gaseous SiF3(NH3), name: amminetrifluorosilicon | binary-encounter-Bethe (BEB) theory on G0W0 levels//ωB97X-D3(BJ) (remark: this method missed its lab check) | peak electron-impact total ionization cross section (TICS): 9.31 Å²
Al3Y (P63/mmc), interstitial Cl | DFT (PBEsol) (remark: not checked against measurements) | relative formation energy of Cl (most stable site = 0) under extreme Al-rich conditions, at which a native defect forms at no energy cost: 0.53 eV